Crystal & Space group & Method & Volume [Å³/atom] \\
\hline
Ta2TiCN2 & Pm & DFT-PBEsol & 11.1 \\